With HSE06 ΔSCF on r2SCAN+rVV10 geometries, we obtain for a Zn atom (in HOZn; bonded to O, and to 3 O of the surface) of the adsorbed product of the step O-ZnEt* + H2O → O-Zn(OH)* + C2H6 (earlier: ZnEt2 binds at O-H and loses Et as C2H6) on amorphous InGaZnO4 with 6.9 OH groups/nm² (surface coverage 0.86 nm⁻²) (remark: its lab check passed, but had no case like this; one small patch, and a learned potential made the glass; the surface is metastable, as it has a lower form; the product may have lower forms) a core-level Zn 2p3/2 binding-energy shift (relative to the substrate's own line) of 1.00 eV.
Calculations on a surface Zn atom (bonded to 3 F and O; 1.4 Å below the surface's top heavy atom; one of 4 alike) of fluorinated wurtzite ZnO(10-10), with 11.9 F per nm² with PBEsol ΔSCF on r2SCAN+rVV10 geometries (remark: its lab check passed, but had no case like this; the surface is metastable, as it has a lower form) yield a core-level Zn 2p3/2 binding-energy shift (relative to the substrate's own line) of 0.74 eV.